DFT results

1. NaCrF6 (space group R-3), V substituting for Cr, 1 in 4: PBEsol+DMFT largest lasting magnetic moment of any d shell in the paramagnetic regime 1.030 μ_B, largest instantaneous d-electron local moment 1.683 μ_B